Within DFT (LDA), SnTeSe in P-3m1, trigonal is found to have a density of states within about 0.4 eV of the Fermi level of 0.516 states/eV per atom. Pt2NiCu9 in Cmmm, orthorhombic (+4.5% biaxial strain parallel to (001), zero out-of-plane strain) was studied in hybrid DFT (HSE06), where its density of states within about 0.4 eV of the Fermi level equals 0.299 states/eV per atom. FeCoAl2 in P4/mmm, tetragonal (P4/mmm ordered phase, 67% dissimilar pairs) was studied in BEEF-vdW, where its density of states within about 0.4 eV of the Fermi level equals 0.752 states/eV per atom, its spin polarisation near the Fermi level equals -33.77 % and its largest spin moment on one atom equals 0.467 μB. Within PBEsol+SOC, Lu6P2SbAs3 in Cm, monoclinic is found to have a density of states within about 0.4 eV of the Fermi level of 0.155 states/eV per atom. Within r2SCAN+D3(BJ), LaAg3O4 in Pm-3n, cubic (constrained to the LaCu3O4 lattice) is found to have a density of states within about 0.4 eV of the Fermi level of 0.288 states/eV per atom. Within hybrid DFT (HSE06), Y5Zn3 in P6_3/mcm, hexagonal is found to have a density of states within about 0.4 eV of the Fermi level of 1.045 states/eV per atom. Mo2Ru7Co3 in Pm, monoclinic ([100]–[010] shear strain: +2.25%) was studied in DFT (r2SCAN), where its density of states within about 0.4 eV of the Fermi level equals 0.892 states/eV per atom, its spin polarisation near the Fermi level equals -9.34 %, its largest spin moment on one atom equals 1.572 μB, its energy relative to the unstrained cell equals 3.082 meV/atom and its shear stress equals 3.285 GPa. MgCu2O3 in Pmmn (+4.5% shear strain between [001] and [010]) was studied in DFT (r2SCAN), where its density of states within about 0.4 eV of the Fermi level equals 0.351 states/eV per atom, its energy relative to the unstrained cell equals 2.421 meV/atom and its shear stress equals 1.729 GPa. Hf4CuAu3Ge8 in I-42m, tetragonal was studied in DFT (r2SCAN), where its density of states within about 0.4 eV of the Fermi level equals 0.370 states/eV per atom. Within LAK, Zr8Fe3Pt in C222 is found to have a density of states within about 0.4 eV of the Fermi level of 0.893 states/eV per atom. URh2Ge2 in Fmmm, orthorhombic was studied in DFT (PBEsol), where its density of states within about 0.4 eV of the Fermi level equals 1.656 states/eV per atom and its largest spin moment on one atom equals 1.990 μB. RuCo2Ni2Si10 in R3m, rhombohedral (uniaxial [0001] strain of -1.2%) was studied in DFT (PBEsol), where its density of states within about 0.4 eV of the Fermi level equals 0.277 states/eV per atom, its energy relative to the unstrained cell equals 1.008 meV/atom and its uniaxial stress, positive in tension equals -2.235 GPa. Within DFT (PBEsol), Ga3B2SbN3As3 in P31m (at 1.5 GPa) is found to have a density of states within about 0.4 eV of the Fermi level of 0.203 states/eV per atom. W4Ta3ReSn4 in Amm2, orthorhombic was studied in hybrid DFT (HSE06), where its density of states within about 0.4 eV of the Fermi level equals 0.410 states/eV per atom. CrPdNi2 in F222 was studied in DFT (PBEsol), where its density of states within about 0.4 eV of the Fermi level equals 1.165 states/eV per atom and its largest spin moment on one atom equals 1.941 μB. Within r2SCAN-L, MoSnS4 in Pmmn, orthorhombic is found to have a density of states within about 0.4 eV of the Fermi level of 0.416 states/eV per atom. Within DFT (r2SCAN), TaCo6Ti5 in Cmmm is found to have a density of states within about 0.4 eV of the Fermi level of 0.657 states/eV per atom, a spin polarisation near the Fermi level of 68.67 % and a largest spin moment on one atom of 1.355 μB. MoPtB2 in Pnma (on the lattice of MoNiB2) was studied in DFT (r2SCAN), where its density of states within about 0.4 eV of the Fermi level equals 0.221 states/eV per atom. TaNiPd in Pmmn, orthorhombic was studied in rMS-RPBEl, where its density of states within about 0.4 eV of the Fermi level equals 0.499 states/eV per atom. VCoGe in Pnma, orthorhombic was studied in DFT (LDA) (remark: doubtful: the average over energy may be far from the value at the Fermi level itself, and can even change the other way), where its density of states within about 0.4 eV of the Fermi level equals 0.923 states/eV per atom. Sn3Bi6SbAs2 in C2/m was studied in DFT (PBEsol), where its density of states within about 0.4 eV of the Fermi level equals 0.535 states/eV per atom. Within DFT (LDA), Cr5B3 in I4/mcm, tetragonal is found to have a density of states within about 0.4 eV of the Fermi level of 0.826 states/eV per atom. Within vdW-DF2, Sn5Se6 in R-3m, rhombohedral is found to have a density of states within about 0.4 eV of the Fermi level of 0.592 states/eV per atom. TaTiSn2Se8 in C2/m, monoclinic was studied in DFT (PBEsol), where its density of states within about 0.4 eV of the Fermi level equals 0.420 states/eV per atom.